With DFT (r2SCAN), we obtain for hexagonal Hf3 Nb2 Sn3 (space group P63/mcm) a mean interband ε″ (800–2500 nm) of 28. Calculations on monoclinic Nd1 Ru1 Si2 (space group P21/m) with DFT (r2SCAN) yield a mean interband ε″ (800–2500 nm) of 22. With DFT (r2SCAN), we obtain for Ti2ReHg (space group P4/mmm) a mean interband ε″ (800–2500 nm) of 22. With DFT (r2SCAN), we obtain for Ba2Ru2Si2C (space group C2/m) a mean interband ε″ (800–2500 nm) of 15. Calculations on Au6Zn5Al (space group C2/m) with DFT (r2SCAN) yield a mean interband ε″ (800–2500 nm) of 20. With DFT (r2SCAN), we obtain for La2Zn3Ga5 (space group Ibam) a mean interband ε″ (800–2500 nm) of 38. With DFT (r2SCAN), we obtain for tetragonal Ge1 Ru2 Zn2 (space group P4/mbm) a mean interband ε″ (800–2500 nm) of 20. With DFT (r2SCAN), we obtain for tetragonal Ru2 Y1 Zr1 (space group P4/mmm) a mean interband ε″ (800–2500 nm) of 15. With DFT (r2SCAN), we obtain for monoclinic Ir3 Mo4 Rh2 (space group C2/m) a mean interband ε″ (800–2500 nm) of 73. Calculations on orthorhombic La4 Pt2 Ru1 (space group Pbam) with DFT (r2SCAN) yield a mean interband ε″ (800–2500 nm) of 34. Calculations on Ba2AgTe (space group Cmcm) with r2SCAN+rVV10 yield a mean interband ε″ (800–2500 nm) of 6.4. With DFT (r2SCAN), we obtain for V2H (space group C2/m) a mean interband ε″ (800–2500 nm) of 29. With DFT (r2SCAN), we obtain for hexagonal In2 Ru1 Zr6 (space group P-62m) a mean interband ε″ (800–2500 nm) of 37. With DFT (r2SCAN), we obtain for tetragonal Co1 Ir2 Rh1 (space group I4/mmm) a mean interband ε″ (800–2500 nm) of 81. With DFT (r2SCAN), we obtain for Sr4GeSi3 (space group Pmm2) a mean interband ε″ (800–2500 nm) of 9.1. Calculations on hexagonal Bi1 P2 Sb1 Zr4 (space group P-6m2) with DFT (r2SCAN) yield a mean interband ε″ (800–2500 nm) of 34. Calculations on tetragonal Ba1 Cu1 Pd1 Sb2 (space group P4/nmm) with DFT (r2SCAN) yield a mean interband ε″ (800–2500 nm) of 24. Calculations on hexagonal C3 Sn1 Ti4 (space group P63/mmc) with DFT (r2SCAN) yield a mean interband ε″ (800–2500 nm) of 30. With DFT (r2SCAN), we obtain for orthorhombic Mg1 Si2 Y1 (space group Pnma) a mean interband ε″ (800–2500 nm) of 31. Calculations on rhombohedral Mg1 Ru2 Y4 Zn1 (space group R-3m) with DFT (r2SCAN) yield a mean interband ε″ (800–2500 nm) of 27. Calculations on cubic F6 Fr2 K1 Zn1 (space group Fm-3m) with DFT (r2SCAN) yield a mean interband ε″ (800–2500 nm) of 0.60. With DFT (r2SCAN), we obtain for orthorhombic Al9 Ir3 La2 (space group Cmcm) a mean interband ε″ (800–2500 nm) of 15. Calculations on Sc4Ru3Al (space group R-3m) with DFT (r2SCAN) yield a mean interband ε″ (800–2500 nm) of 45. With DFT (r2SCAN), we obtain for monoclinic Ca3 Pt2 Sn4 (space group C2/m) a mean interband ε″ (800–2500 nm) of 31.